Calculated properties

r2SCAN meta-GGA predicts that Ca7Pt24SbO48 [No. 65] (NM calculation) has a mean atomic volume of 12.0 Å^3/atom. HSE06 hybrid DFT gives Ga2GeSe [No. 122] a calculated minimum direct band gap of 1.27 eV and a calculated band gap with SOC of 1.16 eV. r2SCAN meta-GGA gives Ba7LuAl16O32 [P1] a calculated Eg of 0.72 eV. r²SCAN+rVV10 gives the (100) facet of CaSnCl4 [No. 12] an electron affinity (semilocal DFT) of 3.65 eV and an IE (semilocal DFT) of 6.80 eV. r2SCAN meta-GGA gives the (010) surface of LaGeSb [Cmcm] a work function of 4.72 eV. r2SCAN meta-GGA gives Sr3La(CN2)2F5 [Cm] a magnetic moment of 0.00 μB per atom. r2SCAN meta-GGA predicts that NaErP2S6 [No. 2] has a bulk modulus of 30 GPa. r2SCAN meta-GGA gives A15 Mo3Os a formation energy of the most stable exchange antisite pair of 0.60 eV. the study of adsorption in the RPA (on RPBE's orbitals and structures) predicts that the (0001) facet of V2InC [No. 194] has an energy of on-top CO relative to the most favourable alternative site in the random-phase approximation of 0.42 eV. DD-RSH-CAM with spin-orbit coupling predicts that BaYAgSe3 [No. 63] has a calculated lowest direct band-to-band transition energy minus band gap in DD-RSH-CAM of 0.35 eV. r2SCAN meta-GGA gives the (100) facet of gamma-brass Ag5Cd8 a work function of 4.19 eV. r²SCAN+rVV10 predicts that the (110) facet of Zn2SiO4 [No. 122] (remark: about 1.3 eV less on a face of like energy) has an electron affinity (semilocal DFT) of 4.72 eV and an IE (semilocal DFT) of 8.11 eV. DFT (PBEsol) predicts that La8Ir24Al15Si [No. 35] has a bulk modulus of 178 GPa. r2SCAN meta-GGA predicts that Ba2VN3 [No. 64] has a bulk modulus of 80 GPa. r2SCAN meta-GGA predicts that Cr2AlB2 MAB phase has a shear modulus G of 183 GPa and an E of 423 GPa. r2SCAN meta-GGA gives Ca5ZnO6 [No. 12] a shear modulus G of 70 GPa and an E of 176 GPa.